We ran PBE on BCr3Hf3 [Fd-3m] and found that its highest spin moment of any atom is 0.930 μB.